When tetragonal HfNbNi2Si4 (hafnium niobium nickel silicide) (space group P4mm, no. 99) is calculated with EV93, the density of states N(E) averaged over approximately EF ± 0.4 eV is 0.549 states/eV per atom and the spin polarization around the Fermi energy is -5.83 %.
When S_I in trigonal ThPbI6 (thorium lead iodide) (space group P-31c, no. 163) (1 in every 24 substituted) is calculated with DFT (PBEsol), the theoretical largest eigenvalue gap in the neighborhood of the Fermi level is 2.139 eV and the theoretical highest occupied to lowest unoccupied eigenvalue gap is 0.000 eV.
We ran mTASK on a slab model of the (10-10) surface of MgCd2S3 (magnesium cadmium sulfide) (parent-cubic {211} orientation, thickness of about 10 Å, with replacement of the outermost cadmium by mercury) and found that its theoretical minimum direct energy gap is 1.232 eV.
When neutral Vac_Sc (site 1 of 2) in trigonal ScInGaN3 (scandium indium gallium nitride) (space group P3m1, no. 156) (36 atoms per supercell) is calculated with r2SCAN-L (remark: doubtful: the moment doesn't fit the electron count, so bands are partly filled on this k-mesh), the total spin magnetic moment of the cell is 2.84 μ_B and the highest spin moment of any atom is 0.580 μ_B.